Compound  Method  Interface separation energy [J/m^2]  Shortest interfacial contact distance [Å]  Interface dipole potential step ΔV [eV]
BeO(0001)A on a rhombohedral Al2O3(01-12) substrate  r2SCAN+rVV10  1.83  1.68  -1.12